First-principles data

| Formula | Symmetry | Functional | Remark | Magnetic moment [μ_B/atom] |
|---|---|---|---|---|
| SnCuCsF6 | I-4m2, No. 119 | r2SCAN | - | 0.0 |
| Ba2ZnAsN | P4/mmm | r²SCAN+rVV10 | - | 0.0 |
| BaSc2Sb | Cmcm | r²SCAN+rVV10 | the magnetic order is undecided | 0.2 |
| BaAgSF | P4/nmm | r2SCAN | - | 0.0 |
| Sn2Al3Rh2Ru2 | Cmmm, No. 65 | r2SCAN | - | 0.0 |
| 2H-ScCuO2 | - | PBEsol | - | 0.0 |
| Cs8S11 | Pm, No. 6 | r²SCAN+rVV10 | - | 0.0 |
| Rh3PbGe2 | P21/c | r2SCAN | - | 0.0 |
| Ru4CsP3 | P4/mmm, No. 123 | r²SCAN+rVV10 | - | 0.0 |
| CuAgI2 | P-3m1, No. 164 | HSE06+D3 | - | 0.0 |
| AlPO4 | C2/c | r2SCAN | - | 0.0 |
| Ti2LiS4 | P3m1, No. 156 | r²SCAN+rVV10 | - | 0.0 |